At the vdW-DF2 level, Na₂ZnOTe (#123) shows a Hill shear modulus of 20.66 GPa, an isotropic Young's modulus in the Voigt–Reuss–Hill (VRH) scheme of 52.34 GPa, a C11 of 59.14 GPa, a C12 of 6.76 GPa, a C13 of 38.88 GPa and a C33 of 95.25 GPa.
At the GGA-PBEsol level, TiCrC (#129) shows a density of states within about 0.4 eV of the Fermi energy of 0.344 states/eV per atom and a maximum zone-centre phonon frequency ω_max of the modelled cell of 683.7 cm⁻¹.
At the PET-MAD-S 1.6 (machine-learned potential) level, Ba₄SrAu₂S₇O (#8) (-1.5% isotropic strain within the (100) plane) shows a lowest optical phonon frequency at Γ (imaginary shown as negative) of 30.67 cm⁻¹.
According to r2SCAN+SOC, LaRhAu₂ (#139) has a V/N of 19.7 Å^3/atom.
At the HISS level, ZrTi₂NbGe₂ (#99) shows a calculated electronic band gap of 0.00 eV.
At the HSE level, In₃GaAs₂Sb₂ (#8) shows a heat of formation of -0.29 eV/atom.
According to WC, Sr₅MgS₆ (#12) (in the unit cell of Ca₅MgS₆) has a calculated electronic band gap of 2.03 eV.
According to LDA, InAl5AsSb5 (P3m1) (+1.5% biaxial strain in the (11-20) plane) has a calculated electronic band gap of 0.39 eV.
According to r2SCAN+rVV10, Hf2Mn2Al3 (P6/mmm) (remark: not the ground state) has a density of states within about 0.4 eV of the Fermi energy of 0.670 states/eV per atom, a spin polarization P close to the Fermi level of 15.76 % and a maximum local spin moment of 3.705 μ_B.
At the vdW-DF-cx level, Nb₅Al (#65) shows a density of states within about 0.2 eV of the Fermi energy of 0.882 states/eV per atom.
According to HSE, ZrVAl2 (P4/mmm) (remark: without LO-TO splitting) has an ω_max(Γ) of 339 cm⁻¹.
At the HSE12s level, Au₃Al (#166) (remark: doubtful) shows an average Fermi velocity of 8.301 10⁵ m/s.
According to r2SCAN+rVV10+SOC, Sr₃PbO₄ (#38) (+4.5% isotropic strain within the (100) plane) has a strain energy of 32.61 meV/atom and an average in-plane stress (tensile positive) of 5.897 GPa.
At the r²SCAN level, GaPOTeSe₂ (#1) shows a CBM effective mass of 0.82 mₑ.
According to B3LYP, zinc cyanamide (ZnCN₂) (#166) has a calculated direct gap Eg,dir of 5.157 eV.
According to r2SCAN+D3(BJ), Li₂TeIBr₅ (#8) (+1% [100] uniaxial strain) has a V/N of 29.1 Å^3/atom.
According to AFQMC, silver cyanide (AgCN) (#183) has an atomization energy per atom of 4.621 eV/atom.
According to LDA, LiBaSrO6I (R3) has a calculated direct gap Eg,dir of 2.308 eV.
At the r²SCAN level, TiMoPtAl₃ (#38) shows a lowest optical phonon frequency at Γ (imaginary shown as negative) of 122.3 cm⁻¹.
At the GGA-PBEsol level, SnPAsO₆ (#149) shows a C13 of 69.37 GPa, a C33 of 173.2 GPa, a C44 of 41.35 GPa, a polycrystalline Poisson's ratio ν (Hill average) of 0.301, a polycrystalline longitudinal sound velocity of 6.616 km s⁻¹ and a S-wave velocity of the polycrystalline material of 3.530 km s⁻¹.
At the AM05 level, HgCd₂Sn₂Te₅ (#44) shows a calculated electronic band gap of 0.00 eV.
At the PET-OMAD-S+D3(BJ) (machine-learned potential) level, In₄GaP₅ (#44) shows a V/N of 23.6 Å^3/atom.
At the sX-LDA level, PdCuGa₂ (#225) shows a calculated electronic band gap of 0.00 eV.
According to r²SCAN, LaTiO (#129) has a density of states within about 0.2 eV of the Fermi energy of 0.728 states/eV per atom, a spin polarization P close to the Fermi level of -32.20 % and a maximum local spin moment of 0.643 μ_B.
As measured, TiAl (phase not stated) has a band gap of 0 eV (metallic, no gap). According to LDA (VWN), TiAl (Pmma) has a calculated electronic band gap of 0.00 eV.
At the HSE level, Mg2PbS3 (P-3m1) (+1% biaxial strain in the (0001) plane) shows a calculated electronic band gap of 1.93 eV.
At the r2SCAN+rVV10 level, Fe2CoPd3 (P2/m) shows a density of states within about 0.2 eV of the Fermi energy of 0.590 states/eV per atom, a spin polarization P close to the Fermi level of -59.82 % and a maximum local spin moment of 3.318 μ_B.
As measured, unstrained LiNbO3 (trigonal 3m, R3c) has a density of 4.64 g/cm³ (single crystal). As measured, unstrained LiNbO3 (trigonal, R3c) has a = 5.15 Å (298 K). At the r²SCAN level, ferroelectric LiNbO3 (R3c) (+1% biaxial strain in the (0001) plane) shows a lattice parameter a of 5.189 Å, a lattice parameter c of 13.81 Å, a density ρ of 4.575 g/cm^3, an average distance from each atom to its closest neighbor of 1.921 Å, a distance from oxygen to the closest atom in its first coordination shell of 1.881 Å and a distance from oxygen to the furthest atom in its first coordination sphere of 2.249 Å.
At the HSE level, V₂MoRe (#216) shows a density of states within about 0.2 eV of the Fermi energy of 0.362 states/eV per atom and an average Fermi velocity of 7.501 10⁵ m/s.
At the r²SCAN level, YZrCu₂Ga₂ (#187) shows a density of states within about 0.2 eV of the Fermi energy of 0.751 states/eV per atom, a Drude ħω_p (rms average over x, y and z) of 3.155 eV, an intraband plasma energy for polarisation parallel to the basal plane of 3.141 eV, a free-carrier plasma energy in the c direction of 3.182 eV, a directionally averaged resistivity–mean free path product of 13.79 10⁻¹⁶ Ω m² and a ρ0λ within the basal plane of 16.96 10⁻¹⁶ Ω m².
According to r²SCAN, B₂NP (#26) (+1.2% isotropic strain within the (001) plane) has a distance from phosphorus to the furthest atom in its first coordination sphere of 1.976 Å and an εzz (z normal to the (001) plane) of -0.152 %.
At the HSE level, SrAgSn₃ (#107) shows a V/N of 28.3 Å^3/atom.